Computed values

We ran r2SCAN on the neutral Nb vacancy (14-fold site) in VNb3Ta4 (P4/mmm) (32 atoms/cell) and found that its average displacement of first-nearest-neighbor atoms away from the defect site is -0.015 Å and its largest host-atom relaxation distance is 0.053 Å.